Simulation summary

Q: What does r2SCAN+U give for LiBaMnO$_3$ [Cmcm]?
A: The magnetic moment is 0.00 μB/atom.